Computed values

With HSE06@PBE, we obtain for a B-for-C substitution in LaCO (C2/m, monoclinic) (1 out of 8) a calculated largest gap near EF of 1.884 eV, a calculated occupied-unoccupied gap of 1.630 eV, a total spin moment per cell of 1 Bohr magnetons and a maximum site-projected spin moment of 0.127 Bohr magnetons. Calculations on the (010) surface plane of zirconium titanium platinum silicide ZrTiPt2Si2 (Pmc21, orthorhombic) (7.4 Å slab) with r2SCAN+SOC yield a calculated band gap of 0.00 eV. Calculations on the (010) surface plane of zirconium titanium nitride Zr2TiN (Immm, orthorhombic) (8.1 Å slab) with r2SCAN+SOC yield a specific surface energy of 1.92 J/m². With DFT (PBEsol), we obtain for the (11-20) surface plane of indium gallium arsenide InGaAs2 (R-3m, rhombohedral) (9.6 Å slab) a work function φ of 4.67 eV. Calculations on intermetallic Mo2RhPt (P4/mmm, tetragonal) with PBEsol+DMFT yield a largest persistent d-electron local moment in the paramagnet of 0.130 Bohr magnetons and an instantaneous d-shell moment (maximum over sites) of 1.771 Bohr magnetons. With TASK, we obtain for the magnesium ruthenium oxide MgRuO4 (I41/a, tetragonal) an average DOS within approximately ±0.4 eV of the Fermi level of 0.229 states/eV per atom, a spin polarization near the Fermi level of 63.31 % and a maximum site-projected spin moment of 1.165 Bohr magnetons. With HSE06 hybrid DFT, we obtain for NbAlCN (P3m1, trigonal) a calculated band gap of 0.00 eV. With DFT (PBEsol), we obtain for the (001) surface of Pd3PtGe2 (C2/c) (3.8 Å film) a work function φ of 4.81 eV. With WC, we obtain for La2Ni3Si2 (C2/m) (remark: doubtful: it includes the strain energy of another functional's geometry) a formation energy per atom of -0.61 eV atom⁻¹. With DFT (PBEsol), we obtain for the (100) surface of HgZn4STe4 (Imm2) (8.5 Å film) an ionization potential of 5.35 eV. With MS1, we obtain for a neutral Ga vacancy (site 1 of 5) in Ga5AlP5As (P3m1) (48-atom cell) (remark: doubtful: the moment doesn't fit the electron count, so bands are partly filled on this k-mesh) a total spin moment per cell of 1.667 Bohr magnetons and a maximum site-projected spin moment of 0.274 Bohr magnetons. Calculations on intermetallic Ti4FeRh(110) surface (P4/mmm, tetragonal) (4.2 Å slab) with r2SCAN meta-GGA yield a specific surface energy of 2.17 J/m². With GW (G₀W₀@r2SCAN), we obtain for the cesium iron oxide Cs6Fe2O5 (Cm, monoclinic) a calculated largest gap near EF of 2.422 eV and a calculated occupied-unoccupied gap of 2.422 eV. Calculations on the cesium iron gallium fluoride CsFeGaF6 (P312, trigonal) with PET-OMat-S (machine-learned potential) yield a mean atomic volume of 18.8 A^3/atom. Calculations on a Pd-for-Pt substitution in intermetallic Ir2Pt (P-3m1, trigonal) (1 out of 9) with vdW-DF2 yield an average DOS within approximately ±0.4 eV of the Fermi level of 1.192 states/eV per atom. With HSE03, we obtain for the (11-20) surface of CdInPS (R3m) (8.3 Å film) an ionization potential of 5.99 eV. Calculations on intermetallic TiMo6(100) surface (Fmmm, orthorhombic) (7.8 Å slab) with N12 (remark: doubtful: it includes the strain energy of another functional's geometry) yield a specific surface energy of 3.32 J/m². With HSE06 hybrid DFT, we obtain for intermetallic YAgAl (P-6m2, hexagonal) an average DOS within approximately ±0.4 eV of the Fermi level of 0.409 states/eV per atom. Calculations on the (100) surface plane of radium iodide RaI4 (P-1, triclinic) (17.4 Å slab) with HISS yield a calculated band gap of 2.79 eV. Calculations on the (010) surface of VGaO3 (Cmcm) (18.1 Å film) with HSE06 hybrid DFT (remark: not the ground state; doubtful: the cells may be in different spin or electronic states, so their differences needn't come from the stated change) yield a specific surface energy of 0.85 J/m². With DFT (PBEsol), we obtain for Au2Cu3Al2 (C2/m) a lowest q = 0 optical phonon frequency ν_opt (minus sign if imaginary) of 72.37 cm⁻¹. With HSEsol, we obtain for a sheet of NiO2 a calculated largest gap near EF of 3.180 eV and a calculated occupied-unoccupied gap of 3.180 eV. Calculations on Ga3InTeSe2S (Pm, monoclinic) with r2SCAN meta-GGA (remark: doubtful: it includes the strain energy of another functional's geometry) yield a formation energy per atom of -0.61 eV atom⁻¹. With rVV10, we obtain for a sheet of Mo3S2Se4 (Cm, monoclinic) (1-layer) a hole effective mass mh* harmonically averaged over directions of 0.672 m0.